Computed values

DFT (PBEsol) run on Ba2Ag3Ga (No. 25) finished: heat of formation = -0.28 eV atom⁻¹
TM run on half-Heusler MnCoTe finished: heat of formation = -0.13 eV atom⁻¹
HSE06 hybrid DFT run on NbMo7 (No. 229) (remark: doubtful: it includes the strain energy of another functional's geometry) finished: heat of formation = -0.05 eV atom⁻¹
r2SCAN meta-GGA run on Nb2CrZn (No. 123) finished: heat of formation = 0.06 eV atom⁻¹